First-principles data

compound; symmetry; case; functional; remark; result
hexagonal InGaO₃; -; point defect Fe(Ga), sublattice concentration 1/6; TASK; -; "M_tot per cell 5 Bohr magnetons; maximum spin magnetic moment on a single atom 4.206 Bohr magnetons"
ScRu2CoGa4; R-3m; (11-20) surface, 8.5 Å film; GGA-PBEsol; -; N(E) within ~0.2 eV of E_F 0.710 states/eV per atom
Y3Ga2SnGe; Cm; -; r2SCAN+D3(BJ); -; "N(E) within ~0.4 eV of E_F 0.524 states/eV per atom; mixing energy relative to Y₃Ga₂Ge₂ and Y₃Ga₂Sn₂ in the C2/m structure 6.140 meV/atom"
In₃Ga₃Se₄Te₂; Cm; two-dimensional crystal, N = 2 layers; HSE06@PBE; -; computed VBM–CBM gap 1.7 eV
Zr₂FePtSbAs; Cc; -; r2SCAN meta-GGA; -; formation energy per atom -0.8 eV/atom
CaLa₂Ru; C2/m; (100) surface plane, 18.8 Å slab; r2SCAN meta-GGA; -; workfunction 2.7 eV
Hf₃AuCu₂Zn₃; P6̄2m; (101̄0) surface plane, 12.0 Å slab; MACE-MPA-0 (machine-learned potential); -; specific surface energy 1.7 J/m²
YBiO₃; R3̄; (0001) surface plane, 9.8 Å slab; HSE06 hybrid DFT; -; "mean NN distance 2.202 Å; film thickness measured between the outermost atomic centers 7.524 Å; shortest interatomic distance 2.121 Å"
Ti₄MoSi₃; Cmmm; point defect V(Ti)×, vs. pure elements, 32 atoms/cell; r2SCAN+D3(BJ); -; formation enthalpy 1.8 eV
InSbSSe₂; P3m1; -; HSEsol; -; computed VBM–CBM gap 0.8 eV
Zr4TiN5; I4/m; -; GGA-PBEsol; -; N(E) within ~0.4 eV of E_F 0.373 states/eV per atom
CaPtSn; P6̄2m; (101̄0) surface plane, 12.7 Å slab; AM05; -; N(E) within ~0.2 eV of E_F 0.491 states/eV per atom
Zr₂Co₂Au; P4/mbm; (101) surface plane, 10.3 Å slab; GGA-PBEsol; -; specific surface energy 2.0 J/m²
W₃MoRu₁₂; Pmm2; point defect Ru(W)× (site 1 of 3), vs. pure elements, 32 atoms/cell; optPBE-vdW; doubtful: it includes the strain energy of another functional's geometry; formation enthalpy 0.0 eV
YB₂C; Pbam; (010) surface plane, 13.6 Å slab; r2SCAN meta-GGA; -; "mean NN distance 1.811 Å; film thickness measured between the outermost atomic centers 13.09 Å; shortest interatomic distance 1.485 Å"
BaSrPtGe; R3m; (112̄0) surface plane, 6.6 Å slab; HSE12s; -; N(E) within ~0.2 eV of E_F 0.855 states/eV per atom
CoNiAs; P6̄2m; (101̄0) surface plane, 10.4 Å slab; AM05; -; N(E) within ~0.2 eV of E_F 0.997 states/eV per atom
ZnHgSSe; Cc; -; Stillinger-Weber (force field); -; "VRH shear modulus G 27.22 GPa; Young's modulus E in the Hill approximation 72.31 GPa; highest Gamma-point phonon wavenumber of the calculated cell 431.7 1/cm; mixing energy relative to Hg₂SSe and Zn₂SSe in the I4̄2d structure 9.627 meV/atom; polycrystalline Poisson's ratio ν (Hill average) 0.328; polycrystalline longitudinal sound velocity 4.032 km/s"
ScPdGa₄; P2₁/m; point defect Ge(Ga) (5-fold site), sublattice concentration 1/16; r2SCAN meta-GGA; -; "unit cell dimension a 4.120 Å; b-axis lattice constant 6.637 Å; lattice parameter c 7.777 Å; average distance from the dopant site to its 5 nearest neighbors 2.591 Å; ΔV_atom/V_atom 0.248 %"
InGa₅Se₅S; Cm; -; r2SCAN+D3(BJ); -; m_e* 0.15 mₑ
RuTlF6; R-3; -; HSE06 hybrid DFT; -; "computed largest energy gap near the Fermi level 2.688 eV; computed E_LUMO − E_HOMO 2.688 eV; maximum spin magnetic moment on a single atom 1.903 Bohr magnetons"
Ti₅Ge₃; P6₃/mcm; point defect W(Ti) (8-fold site), sublattice concentration 1/20; OFR2; -; N(E) within ~0.4 eV of E_F 0.727 states/eV per atom
CdHg₄SSe₄; Imm2; (010) surface plane, 8.6 Å slab; r2SCAN meta-GGA; -; specific surface energy 0.2 J/m²
WO3; P4/nmm; Re substituting for W, 1 in 8; r2SCAN meta-GGA; doubtful: two programs disagree under PBEsol; substitution energy E_sub 2.8 eV